Simulation summary

At the PBEsol level, MgMn3Te4 [P-43m] (remark: not the ground state) shows a Voigt–Reuss–Hill shear modulus of 10.54 GPa, an E_VRH of 29.20 GPa, an elastic tensor component C11 of 51.01 GPa, an elastic tensor component C12 of 37.91 GPa, an elastic tensor component C44 of 14.51 GPa and a highest spin moment of any atom of 4.293 μ_B. At the PBEsol level, CuPt-ordered InP0.5As0.5 shows a Voigt–Reuss–Hill shear modulus of 29.02 GPa, an E_VRH of 75.06 GPa, a relative total energy (P3m1 phase taken as zero) of -6.40 meV atom⁻¹, a Poisson's ratio from the Hill-averaged bulk and shear moduli of 0.293, an estimated Vickers hardness (empirical correlation) of 4.382 GPa and a longitudinal sound velocity v_l (polycrystalline) of 4.368 km s⁻¹. According to BEEF-vdW, 1T-HfS2 [P-3m1] has a Voigt–Reuss–Hill shear modulus of 18.73 GPa, an E_VRH of 46.20 GPa, an elastic tensor component C11 of 131.2 GPa, an elastic tensor component C12 of 24.35 GPa and an elastic tensor component C13 of 5.11 GPa. At the MACE-MPA-0 (machine-learned potential) level, MgScIr4 [F-43m] (on the lattice of MgYIr4) shows a Voigt–Reuss–Hill shear modulus of 53.15 GPa, an E_VRH of 142.4 GPa, an elastic tensor component C11 of 206.0 GPa, an elastic tensor component C12 of 118.7 GPa, an elastic tensor component C44 of 60.61 GPa and a Poisson's ratio from the Hill-averaged bulk and shear moduli of 0.340.